Computed values

- Hf2VS2Se4 in P-3m1, No. 164, ε_[0001] = +0.8%, uniaxial: rVV10 magnetic moment 0.12 μ_B/atom
- NbMoCr2C2 in Pm: SevenNet-l3i5 (machine-learned potential) formation energy from the elements -0.18 eV per atom
- B1 indium nitride, -2.4% biaxial strain parallel to (001): SevenNet-l3i5 (machine-learned potential) lowest zone-centre optic mode frequency (negative when imaginary) 117.6 1/cm
- MnCoAl in I4mm, No. 107, using the MnCoGa cell parameters: r²SCAN average DOS within approximately ±0.2 eV of the Fermi level 0.175 states/eV per atom, mean carrier speed at the Fermi energy 9.107 10⁵ m/s, near-EF spin polarization 91.46 %, maximum atom-resolved spin moment 3.604 μB
- tetrafluoroethylene (C2F4) in P2_1/c, No. 14, P = 2 GPa: DD-PBE0 computed band gap Eg 9.70 eV
- orthorhombic iodine in Cmce, No. 64: sX-LDA computed band gap Eg 1.16 eV [experiment: band gap 1.3 eV]
- PbPtO3 in Cmcm, No. 63, using the BaPtO3 cell parameters: r²SCAN computed band gap Eg 0.34 eV
- C3Te2 in Cmce, No. 64, P = 2 GPa: vdW-DF computed band gap Eg 0.00 eV
- SrVF6 in R-3m, No. 166, ferromagnetic (10-11) sheets with alternating magnetization: TASK maximum atom-resolved spin moment 1.045 μB
- ScRhSnAl4 in P4/mmm, No. 123, -0.5% biaxial strain parallel to (100): GGA-PBEsol volume per atom 17.5 Å^3/atom
- Mg2GeO4 in Fd-3m: HSE computed band gap Eg 5.28 eV [experiment: Mg2GeO4 (spinel, Fd-3m): optical gap 5.1 eV (film, spectroscopic ellipsometry)]
- MgZnSe2 in Pmc2_1, No. 26: HSE computed minimum direct band gap 2.945 eV, hole effective mass mh* harmonically averaged over directions 0.441 mₑ